Simulation summary

Crystal, Symmetry, System, measured, Method, Ionisation energy [eV]
hexagonal AgKF2, P6_3/mmc, (10-10) surface plane, -, r²SCAN, 4.8
monoclinic Cu2O (red copper oxide), C2/m, (401) surface plane, Cu2O (Pn-3m): ionisation energy 5.15 eV (photoemission threshold), r2SCAN+U+rVV10, 6.0
orthorhombic Au2SiTe3, Cmc2_1, (100) surface plane, -, r²SCAN, 5.4
monoclinic CaP2O6N2H6, P2_1/c, (10-1) surface plane, -, r2SCAN+rVV10, 5.9
rhombohedral GeSbP3O12, R-3, (01-12) surface plane, -, r²SCAN, 8.7
double perovskite HfMgLa2O6, -, (111) surface plane, -, r²SCAN, 6.0
monoclinic KMg3PdAs3O12, C2/c, (110) surface plane, -, r²SCAN, 4.3
monoclinic AlNi2NaO6, C2/m, "(001) surface plane, no spin", -, r²SCAN, 4.8
LuSnF7, P21/c, (10-1) surface, -, r²SCAN, 8.6
orthorhombic Al2ZnSeS3, Pnma, (001) surface plane, -, r2SCAN+rVV10, 6.3
rhombohedral BiBO3 (bismuth orthoborate), R-3c, (10-14) surface plane, -, r²SCAN, 5.9
triclinic Bi2Cs4O5, P-1, (01-1) surface plane, -, r2SCAN+rVV10, 3.3
orthorhombic Ga2MgSiP4, Pmn2_1, (110) surface plane, -, r²SCAN, 5.5
AgGaTe2, I-42d, (110) surface, -, r2SCAN+rVV10, 5.4
tetragonal HfAlAgSe4, P4_122, (110) surface plane, -, r²SCAN, 5.7
orthorhombic ZnK2S2, Ibam, (010) surface plane, -, r²SCAN, 3.9
K2MgSe2, Ibam, (010) surface, -, r2SCAN+rVV10, 4.1
layered monoclinic germanium(IV) selenide, -, (001) surface plane, -, r2SCAN+rVV10, 6.0
trigonal SrBaLi2P2, P-3m1, (10-11) surface plane, -, r²SCAN, 2.6
orthorhombic Cd2MgSe2S, Cmc2_1, (100) surface plane, -, r2SCAN+rVV10, 6.5
rhombohedral CdCN2 (cadmium carbodiimide), R-3m, (01-12) surface plane, -, r2SCAN+rVV10, 5.0
monoclinic lanthanum orthotantalate, -, (100) surface plane, -, r²SCAN, 6.3
trigonal CaAs2O6, P-31m, (10-11) surface plane, -, r²SCAN, 7.4
orthorhombic SrCu2SnSe4 (copper strontium tin selenide), Ama2, (100) surface plane, -, r²SCAN, 4.0
orthorhombic SrBaSiO4, Pnma, (100) surface plane, -, r²SCAN, 3.9
cubic Al4MgBaCSe6, F-43m, (110) surface plane, -, r²SCAN, 6.2
rhombohedral Mo2CdMgSr2Ba2O12, R-3, (11-20) surface plane, -, r2SCAN+rVV10, 5.7
monoclinic MoHf3Sc2N6, C2/m, (131) surface plane, -, r²SCAN, 2.2
monoclinic GdK3Br6, P2_1/c, (101) surface plane, -, r²SCAN, 6.1
trigonal Li7O3F, P-3m1, (0001) surface plane, -, r²SCAN, 5.6
tetragonal BeCdTe2, P4_12_12, (100) surface plane, -, r2SCAN+rVV10, 5.7
monoclinic Zn3La3As3N2, P2_1/m, (101) surface plane, -, r2SCAN+rVV10, 3.7